Simulation summary

wurtzite AlN doped with Mg on 18.8% of cation sites and charge-compensated by vacancies on 6.25% of the N sites, stress-free, single Al39Mg9N45 special quasirandom structure, collective polarization reversal through the hexagonal-BN-like intermediate by DFT (LDA) (remark: not checked against measurements) → energy barrier for polarization reversal 78.4 meV per formula unit, relative energy of the reversed state (initial state = 0, dopants not redistributed) 10.9 meV per formula unit
AlN (wurtzite), Y content 8.33% of cation sites, (0001) film with ε_xx = ε_yy = -3% in the film plane, one Al44Y4N48 SQS supercell, all dipoles reversed together via the layered hexagonal structure by DFT-PBEsol (remark: not checked against measurements) → energy barrier for polarization reversal 602.9 meV per formula unit, relative energy of the reversed state (initial state = 0, dopants not redistributed) 0.6 meV per formula unit
polar orthorhombic (Pca21) Hf0.5Zr0.5O2 with Zn on 3.12% of the cation sites and compensating vacancies on 1.56% of the O sites, (111) film at +2% biaxial strain, one quasi-random Zr16Hf15ZnO63 cell, lowest unconstrained path found for polarization reversal in 32 formula units by r²SCAN+rVV10 (remark: not checked against measurements) → energy barrier for polarization reversal 22.4 meV per formula unit
vacancy-compensated Er-doped Pca2₁ Hf0.5Zr0.5O2, Er on 6.25% of cation sites and vacancies on 1.56% of O sites, (111)-oriented film at -2% biaxial strain, single Hf15Zr15Er2O63 special quasirandom structure, lowest unconstrained polarization-switching path found for 32 formula units by DFT (LDA) (remark: not checked against measurements) → energy barrier for polarization reversal 32.9 meV per formula unit
Zn-Zr co-doped wurtzite AlN with 8.33% Zn and 8.33% Zr on the cation sites, (0001)-oriented film at -2% biaxial strain, single Al40Zn4Zr4N48 special quasirandom structure, lowest unconstrained polarization-switching path found for 48 formula units by r²SCAN+rVV10 (remark: not checked against measurements) → energy barrier for polarization reversal 93.1 meV per formula unit
wurtzite GaN with Be on 8.33% of the cation sites and Ge on 8.33% of the cation sites, stress-free, one quasi-random Ga40Be4Ge4N48 cell, uniform polarization reversal through the layered hexagonal structure by HSE06 on r²SCAN+rVV10 geometries (remark: not checked against measurements) → energy barrier for polarization reversal 451.6 meV per formula unit
polar orthorhombic (Pca21) Hf0.5Zr0.5O2 with Ti on 12.5% of the cation sites, (111) film at 0% biaxial strain, one quasi-random Hf14Zr14Ti4O64 cell, uniform polarization reversal with the polar and spacer layers swapping roles by DFT (LDA) (remark: not checked against measurements; another path to the same state is lower) → energy barrier for polarization reversal 86.3 meV per formula unit
ZnS (wurtzite), Cd content 4.17% of cation sites, 0 GPa, one Zn46Cd2S48 quasirandom supercell, lowest of the unconstrained ferroelectric switching paths found, 48 formula units by HSE06 on r²SCAN+rVV10 geometries (remark: not checked against measurements) → energy barrier for polarization reversal 71.2 meV per formula unit